## Ta2SiGe3 (P3m1)
HSE06 results
atomic volume: 23.1 Å3/atom

## Sr2LaHfO6 (C2/m)
r2SCAN results
atomic volume: 15.7 Å3/atom

## W2B3 (Imm2)
HSE12s results
atomic volume: 9.6 Å3/atom

## NaZnSeH (R-3m), -1.5% (11-20) biaxial strain
PBEsol results
atomic volume: 17.6 Å3/atom